Computed values

| crystal | space group | case | functional | remark | result |
|---|---|---|---|---|---|
| Hf₂PtS₄Te₂ | No. 156 | lattice fixed to that of Hf₂ZrS₄Te₂ | vdW-DF-C09 | - | density of states within about 0.2 eV of the Fermi level 0.167 states/eV per atom |
| bcc Sn | No. 229 | external pressure of 4.5 GPa | LDA | - | density of states within about 0.2 eV of the Fermi level 0.552 states/eV per atom; mean Fermi velocity 15.29 10⁵ m/s |
| Ti₅RuFe₄ | No. 123 | uniaxial strain ε = +2.4% along [110] | PBEsol | - | density of states within about 0.2 eV of the Fermi level 0.343 states/eV per atom; energy relative to the unstrained cell 5.115 meV/atom; uniaxial stress, positive in tension 5.638 GPa |
| Sr₂IrPt₃In₄ | No. 115 | - | r2SCAN | - | density of states within about 0.2 eV of the Fermi level 0.410 states/eV per atom; shear modulus (Hill average) 18.46 GPa; Young's modulus (Hill average) 51.92 GPa; elastic constant C11 117.1 GPa; elastic constant C12 63.58 GPa; elastic constant C13 88.43 GPa |
| Ni3Al5 | C2/m | +1.5% biaxial strain in the (001) plane | PBEsol | - | density of states within about 0.2 eV of the Fermi level 0.326 states/eV per atom; energy relative to the unstrained cell 2.869 meV/atom; mean in-plane stress, positive in tension 2.378 GPa |
| Nb3MoC4 | I4/mmm | on the lattice of Zr3MoC4 | PBEsol | - | density of states within about 0.2 eV of the Fermi level 0.485 states/eV per atom; shear modulus (Hill average) 153.5 GPa; Young's modulus (Hill average) 369.4 GPa; elastic constant C11 432.4 GPa; elastic constant C12 101.5 GPa; elastic constant C13 89.73 GPa |
| ZnNi₅ | No. 189 | - | MS-B86bl | - | density of states within about 0.2 eV of the Fermi level 1.168 states/eV per atom; spin polarisation near the Fermi level -64.20 %; largest spin moment on one atom 0.556 μB |
| BaSrCrSnO₆ | No. 216 | -1.5% (001) biaxial strain | PBEsol | - | density of states within about 0.2 eV of the Fermi level 0.475 states/eV per atom; spin polarisation near the Fermi level 100 %; largest spin moment on one atom 1.886 μB; energy relative to the unstrained cell 6.481 meV/atom; mean in-plane stress, positive in tension -5.444 GPa |
| K₂ZrTaO₆ | No. 225 | +2.25% biaxial strain parallel to (001), zero out-of-plane strain | r2SCAN | - | density of states within about 0.2 eV of the Fermi level 0.549 states/eV per atom; energy relative to the unstrained cell 17.60 meV/atom; mean in-plane stress, positive in tension 8.563 GPa |
| Co₂Ga₂Ge | No. 164 | -2% (0001) biaxial strain | PBEsol | - | density of states within about 0.2 eV of the Fermi level 0.610 states/eV per atom; energy relative to the unstrained cell 11.62 meV/atom; mean in-plane stress, positive in tension -6.939 GPa |
| Hg3WN4 | I-42m | - | PBEsol | - | density of states within about 0.2 eV of the Fermi level 0.152 states/eV per atom |
| SrNi2P2 | I4/mmm | +2.4% biaxial strain in the (110) plane | rSCAN | - | density of states within about 0.2 eV of the Fermi level 0.615 states/eV per atom |
| VIr₄Pd₃ | No. 139 | lattice fixed to that of VIr₄Ni₃ | v2-sregTM | - | density of states within about 0.2 eV of the Fermi level 0.771 states/eV per atom |
| MgPdNiIn | F-43m | - | rSCAN | - | density of states within about 0.2 eV of the Fermi level 0.474 states/eV per atom; mean Fermi velocity 7.435 10⁵ m/s |
| Ta₆AlGaP | No. 174 | lattice fixed to that of Zr₆AlGaP | HSEsol | - | density of states within about 0.2 eV of the Fermi level 0.448 states/eV per atom |
| Mn3SiTe4 | I-42m | - | r2SCAN | not the ground state | density of states within about 0.2 eV of the Fermi level 0.619 states/eV per atom; spin polarisation near the Fermi level -68.50 %; largest spin moment on one atom 4.079 μB |
| Zr₃Hf₃GeSi₂ | No. 189 | - | r2SCAN | - | density of states within about 0.2 eV of the Fermi level 0.481 states/eV per atom |
| Zr3Ru2Pt | P4/mmm | - | r2SCAN-L | doubtful | density of states within about 0.2 eV of the Fermi level 0.653 states/eV per atom |
| ordered MoTa₀.₅Nb₀.₅As₃ | No. 8 | external pressure of 6 GPa | r2SCAN+D3(BJ)+SOC | - | density of states within about 0.2 eV of the Fermi level 0.415 states/eV per atom |
| Cr₇Ir | No. 123 | lattice fixed to that of Co₇Ir | HSE06 | - | density of states within about 0.2 eV of the Fermi level 0.858 states/eV per atom |
| TiIr | No. 123 | under uniaxial strain of +1.6% in the [110] direction, other dimensions fixed | HSEsol | - | density of states within about 0.2 eV of the Fermi level 0.599 states/eV per atom; mean Fermi velocity 5.666 10⁵ m/s; energy relative to the unstrained cell 4.242 meV/atom; uniaxial stress, positive in tension 5.668 GPa |
| SnIrSSe₃ | No. 6 | - | r2SCAN+rVV10 | - | density of states within about 0.2 eV of the Fermi level 0.427 states/eV per atom; shear modulus (Hill average) 30.33 GPa; Young's modulus (Hill average) 77.24 GPa; Poisson's ratio (Hill average) 0.273 |
| CoSn₂ | No. 140 | - | WC | - | density of states within about 0.2 eV of the Fermi level 0.508 states/eV per atom |
| V4TiC5 | R-3m | - | SCAN+rVV10 | - | density of states within about 0.2 eV of the Fermi level 0.392 states/eV per atom |
| Sn₃ZnS₄ | No. 221 | - | LDA+SOC | - | density of states within about 0.2 eV of the Fermi level 0.215 states/eV per atom |
| Co4NiAl3 | P4mm | - | r2SCAN | - | density of states within about 0.2 eV of the Fermi level 0.471 states/eV per atom; spin polarisation near the Fermi level -26.63 %; largest spin moment on one atom 2.038 μB |
| Ta₂Pd₄Hg₃ | No. 12 | - | LDA | - | density of states within about 0.2 eV of the Fermi level 0.614 states/eV per atom |
| CrAg₅ | No. 65 | - | rVV10 | - | density of states within about 0.2 eV of the Fermi level 0.362 states/eV per atom; spin polarisation near the Fermi level -11.97 %; largest spin moment on one atom 3.814 μB |
| Mn₄C₃O | No. 166 | - | HSE06 | - | density of states within about 0.2 eV of the Fermi level 0.263 states/eV per atom; spin polarisation near the Fermi level 67.62 %; largest spin moment on one atom 3.707 μB |
| BaScPd₂Sb₂ | No. 164 | - | HSE06 | - | density of states within about 0.2 eV of the Fermi level 0.301 states/eV per atom |
| CuMoFe₂Pt₄ | No. 123 | +0.75% (001) biaxial strain | HSE06 | - | density of states within about 0.2 eV of the Fermi level 0.393 states/eV per atom; spin polarisation near the Fermi level -20.59 %; largest spin moment on one atom 3.548 μB; energy relative to the unstrained cell 2.018 meV/atom; mean in-plane stress, positive in tension 2.692 GPa |
| Sb2Ga2SSe5 | P-3m1 | - | PBEsol+D3(BJ) | - | density of states within about 0.2 eV of the Fermi level 0.176 states/eV per atom |